{"compound": "Ru (ruthenium)", "space_group": "P6₃/mmc, No. 194", "system": "substitutional Ti solute on the Ru site at the (0001) deformation fault (I2)", "method": "r2SCAN", "remark": "this method missed its lab check", "Δγ per 1% of sites (dilute random solution estimate) [mJ/m²]": -14.2}
{"compound": "Zr (zirconium)", "space_group": "P6₃/mmc, No. 194", "system": "substitutional Sc solute on the Zr site at the (0001) deformation fault (I2)", "method": "r2SCAN", "remark": "this method missed its lab check", "Δγ per 1% of sites (dilute random solution estimate) [mJ/m²]": 4.1}
{"compound": "Al", "space_group": "Fm-3m", "system": "Mg on Al's site at the coherent twin boundary on (111)", "method": "r²SCAN (VASP)", "remark": "this method missed its lab check; no larger than its uncertainty", "Δγ per 1% of sites (dilute random solution estimate) [mJ/m²]": -0.7}
{"compound": "Rh (rhodium)", "space_group": "Fm3̄m, No. 225", "system": "Re_Rh at the (111) intrinsic stacking fault", "method": "r2SCAN", "remark": "this method missed its lab check", "Δγ per 1% of sites (dilute random solution estimate) [mJ/m²]": -11.7}